1. Co8Pt3 (C2/m): SOGGA (remark: doubtful: it includes the strain energy of another functional's geometry) formation energy -0.03 eV/atom
2. Ca6LiNa2N3Te3 (C2/m, no. 12): PET-OMAD-S+D3(BJ) (machine-learned potential) formation energy -1.18 eV/atom
3. SnAlBa2As (P21/m, no. 11): vdW-DF formation energy -0.91 eV/atom
4. SnCs2Cl3Br (I4mm, no. 107): mBEEF (remark: doubtful: it includes the strain energy of another functional's geometry) formation energy -1.77 eV/atom
5. BiNa6K6Sb3 (Cm, no. 8): PET-OMat-S (machine-learned potential) formation energy -0.41 eV/atom
6. HfAg2S2Se (C2/m, no. 12): r2SCAN formation energy -0.88 eV/atom
7. Pb3ZnSTe2Se (Pm): HSE06 formation energy -0.48 eV/atom
8. Mg2SeI2 (P-3m1, no. 164): SCAN+rVV10 formation energy -1.41 eV/atom